With PBEsol on r2SCAN+rVV10 geometries, we obtain for a polar o-phase (Pca21) Hf₀.₅Zr₀.₅O₂ (001) film with 12 layers of metal ions and vacuum on both sides (P_s along c, interleaved Hf and Zr atomic layers, H⁺(ads) on the negative surface and OH⁻(ads) on the positive, 1 each per 26 Å² cell) (remark: not checked against measurements; sensitive to the arrangement of H) a vacuum-level shift on going from the negatively to the positively polarised face of 0.55 eV.

With PBEsol on r2SCAN+rVV10 geometries, we obtain for a free-standing (111) film of 3 cation layers cut from polar orthorhombic (Pca21) HfO2 (polar axis c, with 1 × (OH⁻ added on the positive face and H⁺ added on the negative face) per 45 Å² cell) (remark: not checked against measurements; sensitive to the arrangement of H) a vacuum-level shift on going from the negatively to the positively polarised face of 0.37 eV.

Calculations on a free-standing (011) film of 8 cation layers cut from polar orthorhombic (Pca21) ZrO2 (polar axis c, at +1.5% biaxial strain, with 1 × (OH⁻ added on the positive face and H⁺ added on the negative face) per 39 Å² cell) with r2SCAN on r2SCAN+rVV10 geometries (remark: not checked against measurements; sensitive to the arrangement of H) yield a vacuum-level shift on going from the negatively to the positively polarised face of 1.41 eV.